First-principles data

Crystal  Case  Functional  Remark  Apparent activation energy relative to the separated reactants [eV]
amorphous HfO₂ with 6.7 OH/nm²  reaction C5H9O2* + H2O → tBuCOOH + OH* at a full inhibitor layer of pivalic acid (bound by tBuCOOH + OH* → C5H9O2* + H2O; 3.3 per nm²), simulation cell cross-section 1.19 nm²  HSE06-D3(BJ)//r2SCAN+rVV10  r2SCAN+rVV10 missed its lab check on layers' densities and losses; a higher saddle may lie on the way; one patch of a glass that a learned potential made  0.26